A (10-17)-oriented surface of rhombohedral Lu2C (space group R-3m) was studied in DFT (PBE), where its electron work function equals 3.01 eV.
tetragonal Rh2LuB2C (space group I4/mmm) was studied in DFT (r2SCAN), where its mean atomic volume equals 12.0 Å3/atom.